Calculated properties

Q: What does HSE06 hybrid DFT give for Cd2HgS2Se (P3m1)?
A: The calculated direct gap E<sub>g</sub>,dir is 1.039 eV.